PBEsol run on CuNbO3 [R-3] (remark: doubtful) finished: hole mass (harmonic mean over directions) = 3.882 m_e
r2SCAN run on ordered Sc2Te0.5Se2.5 [C2] finished: hole mass (harmonic mean over directions) = 0.408 m_e, energy of mixing from Sc2Te3 and Sc2Se3 in the R-3c structure = 16.45 meV/atom
r2SCAN+D4 run on ordered In0.2Al0.2Ga0.6Sb [Cm] finished: hole mass (harmonic mean over directions) = 0.081 m_e, median energy of the optical transitions = 3.355 eV
PBEsol run on MgAg2SiSSe3 [Cm] (remark: doubtful) finished: hole mass (harmonic mean over directions) = 0.728 m_e
PBEsol run on ordered Ag2Si0.25Ge0.75S3 [P1] finished: hole mass (harmonic mean over directions) = 1.723 m_e
TASK run on Ba2PN3 [Cmcm] finished: hole mass (harmonic mean over directions) = 1.182 m_e
r2SCAN+rVV10 run on Ca2HgI4 [R-3m], sheet, 1 layer finished: hole mass (harmonic mean over directions) = 3.205 m_e
PBEsol run on ordered In0.25Ga0.5Al0.25As [C2] finished: hole mass (harmonic mean over directions) = 0.092 m_e, energy of mixing from In3AlAs4 and Ga3AlAs4 in the I-42m structure = 5.964 meV/atom
PBEsol run on Li2CdSiTeSe3 [Cm] finished: hole mass (harmonic mean over directions) = 0.906 m_e, shear modulus (Hill average) = 13.67 GPa, Young's modulus (Hill average) = 36.34 GPa, highest zone-centre vibration of the computed cell = 425.8 cm⁻¹, energy of mixing from Li2CdSiSe4 and Li2CdSiTe4 in the I-42m structure = 5.346 meV/atom, Poisson's ratio (Hill average) = 0.329
r2SCAN run on InSiTe3, ultrathin sheet finished: hole mass (harmonic mean over directions) = 0.349 m_e
HSE12s run on SbTeSe [C2/m] (remark: doubtful) finished: hole mass (harmonic mean over directions) = 0.356 m_e
r2SCAN+D3(BJ) run on HfP2O6Cl2 [P-3m1] (remark: doubtful: two programs disagree under rev-vdW-DF2) finished: hole mass (harmonic mean over directions) = 4.605 m_e
r2SCAN run on TaNbVO6 [Cm] (remark: doubtful) finished: hole mass (harmonic mean over directions) = 5.407 m_e
r2SCAN run on ordered CdSe0.125Te0.875 [Pmm2] finished: hole mass (harmonic mean over directions) = 0.236 m_e, median energy of the optical transitions = 4.662 eV
PBEsol run on V2OH2F2 [C2/c] (remark: doubtful: two programs disagree under PBEsol) finished: hole mass (harmonic mean over directions) = 4.618 m_e
PBEsol run on Ga5AlP4As2 [Cm] finished: hole mass (harmonic mean over directions) = 0.192 m_e, shear modulus (Hill average) = 48.43 GPa, Young's modulus (Hill average) = 120.8 GPa, Poisson's ratio (Hill average) = 0.247, Vickers hardness (empirical estimate) = 7.314 GPa
r2SCAN+rVV10 run on CrGaSe3 [P2_1/m] finished: hole mass (harmonic mean over directions) = 0.601 m_e, largest spin moment on one atom = 3.045 μB
r2SCAN run on AlGaS2Se [Cc] (remark: doubtful) finished: hole mass (harmonic mean over directions) = 1.985 m_e
HISS run on Zr2Sn3S7Se3 [Cm] (remark: doubtful) finished: hole mass (harmonic mean over directions) = 0.724 m_e
r2SCAN+rVV10 run on MnS2O6F2 [P-3], ultrathin sheet, 1L finished: hole mass (harmonic mean over directions) = 3.800 m_e, largest spin moment on one atom = 4.440 μB
r2SCAN+D3(BJ) run on ScSe2 [P-1] finished: hole mass (harmonic mean over directions) = 0.405 m_e
PBEsol+U+D4 run on UB2O6 [C2/c] (remark: doubtful: differences from other cells or methods may come from unequal k-meshes, smearings or other settings) finished: hole mass (harmonic mean over directions) = 2.233 m_e
PBEsol run on Sc2AlInN4 [Pm] (remark: doubtful) finished: hole mass (harmonic mean over directions) = 2.053 m_e
PBEsol run on Mg5S3Se2 [Immm] finished: hole mass (harmonic mean over directions) = 0.566 m_e
r2SCAN+rVV10 run on Ca2MnI6 [R-3] (remark: doubtful) finished: hole mass (harmonic mean over directions) = 2.780 m_e
r2SCAN run on BaPbTiSnO6 [Pmmm] finished: hole mass (harmonic mean over directions) = 0.651 m_e, shear modulus (Hill average) = 97.07 GPa, Young's modulus (Hill average) = 245.8 GPa, Poisson's ratio (Hill average) = 0.266, longitudinal speed of sound in a polycrystal = 6.308 km/s, transverse speed of sound in a polycrystal = 3.563 km/s
TM run on Ca2AlBiO6 [P21/c] finished: hole mass (harmonic mean over directions) = 2.848 m_e
HSE06 run on ordered Cs0.5Rb0.5PbBr3 [P4/mmm] finished: hole mass (harmonic mean over directions) = 0.172 m_e, energy of mixing from CsPbBr3 and RbPbBr3 in the Pm-3m structure = -0.029 meV/atom
PBEsol run on ordered SnZr0.5Ti0.5O3 [I4mm] finished: hole mass (harmonic mean over directions) = 0.467 m_e, highest zone-centre vibration of the computed cell = 808.3 cm⁻¹
r2SCAN+D3(BJ) run on ordered HfS1.5Se0.5 [P2_1/m] finished: hole mass (harmonic mean over directions) = 0.332 m_e
OFR2 run on ScBi3O6 [P2_1/c] finished: hole mass (harmonic mean over directions) = 0.962 m_e
TM run on ordered Mg0.5Hg0.5Te [P3m1] finished: hole mass (harmonic mean over directions) = 0.173 m_e